Crystal & Space group & System & Functional & Result \\
\hline
MgZn7O8 & R3m & Sn substituting for Zn (site 4 of 7), 1 in 21 & DFT (PBEsol) & energy of substitution 1.36 eV \\
Y3PtGa3Sn2 & P-62m, No. 189 & - & r2SCAN+SOC & average volume per atom 22.1 Å^3/atom \\